{"compound": "Sc3CP", "space_group": "No. 63", "system": "(110) surface plane, 10.0 Å film", "method": "r2SCAN", "computed band gap [eV]": 0.00}
{"compound": "La4As2SbBi", "space_group": "P2/m", "system": "neutral La vacancy (next to 3 As, 1 Bi and 2 Sb), 32-atom cell", "method": "PBEsol", "density of states within about 0.4 eV of the Fermi level [states/eV per atom]": 0.249}